Q: What does DFT (LDA) give for ZnCaGe(11-20) (space group P-6m2) (4.2 Å thick film) (remark: doubtful: it includes the strain energy of another functional's geometry)?
A: The specific surface energy is 1.27 J m⁻².

Task: estimate the DFT-r2SCAN result for the (010) surface of In2AlNP2 (space group Imm2) (5.9 Å film).
Answer: specific surface energy 0.99 J m⁻²

Q: What does DFT-PBEsol give for AlZnCa(100) (space group Imm2) (6.8 Å thick film)?
A: The specific surface energy is 1.09 J m⁻².

Task: estimate the r²SCAN+SOC result for GaScY(001) (space group Pnma) (8.2 Å thick film).
Answer: specific surface energy 1.19 J m⁻²

Q: What does SevenNet-0 (machine-learned potential) give for the (010) surface of In5P4Sb (space group Cm) (8.5 Å film)?
A: The specific surface energy is 0.43 J m⁻².

Q: What does DFT-HSE06 give for CuAuBa2(010) (space group Amm2) (4.5 Å thick film) (remark: doubtful: it includes the strain energy of another functional's geometry)?
A: The specific surface energy is 0.42 J m⁻².

Task: estimate the MACE-MPA-0 (machine-learned potential) result for the (110) surface of LaYInGa (space group F-43m) (7.9 Å film).
Answer: specific surface energy 0.82 J m⁻²

Task: estimate the PET-OMat-S (machine-learned potential) result for the (11-20) surface of Rh3NiAl6 (space group P3m1) (8.2 Å film).
Answer: specific surface energy 1.53 J m⁻²